substitutional O on the N site in the TiN(111)/m-HfO2(001)/TiN(111) metal–insulator–metal stack, 0.8 Å from the electrode's outer plane at interface 1, at a site bonded to 6 Ti, 6.3×10¹³ per cm²
functional: PBEsol
remark: one site in one model; the defect moves or rebonds away from this site; the oxide holds a little charge at the Fermi level; only its sign was checked against measurements
electron barrier shift (positive for an increase in effective work function): 0.06 eV